hydrogen-covered silicon (111) surface, reaction SiH4(g) + H* → SiH3* + H2(g) (exchange with a surface group; the molecule's Si atom gives one of its own H atoms to the leaving group, and takes the surface's) at a surface Si atom, surface supercell of 1.15 nm²
functional: transition-state theory on ωB97M-V//r²SCAN+rVV10
remark: not checked against measurements
log₁₀ of the rate of crossing the barrier from the gas, per free site, in s⁻¹, at p = 1 Torr and T = 400 °C: -11.7
log₁₀ of the rate of crossing the barrier from the gas, per free site, in s⁻¹, at p = 1 Torr and T = 600 °C: -7.6
log₁₀ of the rate of crossing the barrier from the gas, per free site, in s⁻¹, at p = 1 Torr and T = 800 °C: -4.9
log₁₀ of the rate of crossing the barrier from the gas, per free site, in s⁻¹, at p = 1 Torr and T = 1000 °C: -3.1

V_O with 2 added H near the a-Al2O3/a-InGa3Zn2O8 interface, 5.2 Å from interface 1 on the amorphous Al2O3 side
functional: DFT-HSE06
remark: one site in one model; the passivant doesn't stay bonded at the defect
net spin polarization N↑ − N↓ in charge state +4: 0.00 μ_B

silicon monovacancy near the interface of Si3N4 with the (001) face of silicon, 1.1 Å into the Si from interface 2, at a site bonded to 2 N + 2 Si
functional: DFT-HSE06
remark: one site in one model; includes a wider rearrangement of the stack; not converged with the cell's size; this method missed its lab check
U_eff = E(q+1) + E(q−1) − 2E(q) at q = +1: -2.53 eV
U_eff = E(q+1) + E(q−1) − 2E(q) at q = 0: 1.06 eV

wurtzite AlN (P63mc), Ge on N's site, charge +1, spin 1, about Cs symmetry, nucleus: Al with 3 N at 1.84 to 1.87 Å and 1 Ge at 2.32 Å, 2.32 Å from the atom with the most spin, mean of 2 alike
functional: DD-PBE0 on HSE06 geometries
remark: the isotropic part lacks core polarization
²⁷Al isotropic hyperfine coupling constant: 31.5 MHz
axial hyperfine coupling constant b of ²⁷Al with A∥ = a + 2b: 8.37 MHz

the reaction SiCl4* → SiCl3* + Cl* on Ni-terminated δ-Ni2Si(100) (axes b < a < c)
functional: harmonic transition-state theory on rev-vdW-DF2
remark: this method missed its lab check on barriers; the saddle is mainly another motion than the bond's breaking
log10 of the forward rate coefficient in s⁻¹ at 200 °C: 8.4
log10 of the forward rate coefficient in s⁻¹ at 300 °C: 9.1
log10 of the forward rate coefficient in s⁻¹ at 400 °C: 9.6
lg(k_rev/s⁻¹) at 300 °C, site-normalised, unit coverages: -1.2
common logarithm of the reaction probability per molecule striking the surface from the gas at 300 °C: -0.1

alpha-Al2O3 (R-3c), Cu interstitial (Cu_i), charge +2, spin 1/2, about Ci symmetry, nucleus: Al with 6 O at 1.82 to 2.07 Å, 3.7 Å from the atom with the most spin, mean of 4 alike
functional: DFT-HSE06
remark: the isotropic part lacks core polarization
²⁷Al isotropic hyperfine coupling constant: 1.84 MHz
axial hyperfine coupling constant b of ²⁷Al with A∥ = a + 2b: 0.73 MHz

bilayer α-In2Se3 (tetrahedral sides facing each other) sliding from AcBbA BcCaB to AcBbA CaAbC stacking, under +4% biaxial strain, stacking listed bottom to top, anions in uppercase
functional: optB86b-vdW
remark: the same calculation in r2SCAN+rVV10 missed its lab check; sensitive to the choice of valence shells
Frenkel–Kontorova soliton width for a shear wall: 2.78 nm

gas-phase reaction Hf(CH3O)3Cp + SiF(OH)(OSiH3)2 → Hf(OSiF(OSiH3)2)(CH3O)3 + CpH, second reactant: a molecular model of a silanol beside a fluoride; surface modeled: silica
functional: ωB97X-D3(BJ)
S(TS) − S(separated reactants) at 298 K and 1 bar on the singlet spin surface: -259.0 J/(mol K)
change in zero-point energy on going from the free reactants to the singlet transition state: -4.2 kJ/mol

ZrO2/SiO2 on a (001)-oriented silicon substrate, model's 10 Si atoms bonded to two O and two Si in the Si in a stack
functional: PBEsol on HSE06 geometries
remark: atoms' shifts narrowly missed their lab check; one small model of the interface; the frozen core made Si's shifts 12% too large in test molecules
mean initial-state Si 2p BE shift vs. the mean line inside the Si: 0.92 eV
lowest initial-state Si 2p BE shift with respect to the average line position in the Si interior: 0.68 eV
highest Si 2p binding energy shift in the initial-state approximation, referenced to the average inside the silicon: 1.20 eV

gas-phase reaction SiCl2(AsH3) → SiCl2 + AsH3
functional: a collision-limit estimate on r²SCAN-D4//PBE0-D3(BJ)
remark: not checked against measurements; at the collision or kT/h limit
upper limit of log10 k∞ (k∞ in s⁻¹) at 200 °C: 13.0

wurtzite GaN (P63mc), Nb on Ga's site, net spin 1 μB at charge +1 and 2 μB at charge 0
functional: DFT-r2SCAN
remark: one charge would lose its carrier to a band; such barriers missed their lab check, and real ones can be far lower
classical barrier to electron trapping by the defect in charge state +1, from configuration-coordinate curves: 0.23 eV

SiO2 on Si0.5Ge0.5(001) strained to the silicon lattice, Si dangling bond (backed by two Si and one Ge, a model of the Pb1 centre) near the interface, 1.0 Å into the Si0.5Ge0.5 from interface 1, total charge 0, reaction: Si• + H2 → Si-H + H
functional: r²SCAN + harmonic transition-state theory
remark: one path at one site in one model; only H's modes are counted; no tunnelling; the same calculation in HSE06 missed its lab check
forward H/D kinetic isotope effect at 125 °C: 4.3
forward H/D kinetic isotope effect at 400 °C: 2.7
kH/kD for the reverse reaction at 125 °C: 1.5
kH/kD for the reverse reaction at 400 °C: 1.5